Simulation summary

Si-terminated HfSi(210) (lattice constants b < c < a) with adsorbed SiBr2Cl | rev-vdW-DF2 (remark: some starts fell apart, so it may be short-lived) | nearest surface Hf distance from adsorbate Si 2.63 Å | nearest surface Hf distance from adsorbate Br 2.76 Å | Cl-Si bond length of the adsorbed species 2.10 Å | Si-Br bond length of the adsorbed species 2.50 Å